Computed values

NaAgBaFeV2O8 [P3m1], (0001)-plane biaxial strain: +2% | vdW-DF-cx (remark: doubtful: a missing or small moment may come from starting with too little spin, or none) | calculated Eg (direct): 0.798 eV
ZrGeSi4N8 [I-4] | r²SCAN (remark: doubtful) | directionally averaged hole effective mass (harmonic mean): 1.967 m₀